Computed values

When substitutional C on the O site (C(O)) in magnesium monoxide (MgO) (space group Fm-3m, No. 225) (neutral, 2 unpaired electrons, 1e20 defects/cm³) is calculated with HSE06 (partly with r²SCAN force constants) + T-matrix and Boltzmann transport (remark: the same calculation in r2SCAN missed its lab check; leaves out scattering by the defect's spin or reorientation; the change in the bonds probably reaches beyond the atoms calculated), the mean phonon-defect scattering rate from the mass change alone (2 THz) is 0.0022 ns⁻¹, the mean phonon-defect scattering rate from the mass change alone (3 THz) is 0.011 ns⁻¹, the mean phonon-defect scattering rate from the mass change alone (4 THz) is 0.031 ns⁻¹, the mean phonon-defect scattering rate from the mass change alone (6 THz) is 0.12 ns⁻¹, the mean phonon-defect scattering rate from the mass change alone (8 THz) is 0.18 ns⁻¹ and the mean phonon-defect scattering rate from the mass change alone (12 THz) is 8.1 ns⁻¹.
We ran r²SCAN+rVV10 on Si-doped t-HfO2 (P42/nmc, 6.25% Si on cation sites) (clamped to the polar phase's (111) plane at -1% biaxial strain, in its own lowest orientation, one quasi-random Hf30Si2O64 cell) (remark: not checked against measurements; the tetragonal cell is distorted, and is tetragonal only on average) and found that its calculated band gap (counting any defect levels) is 5.1 eV.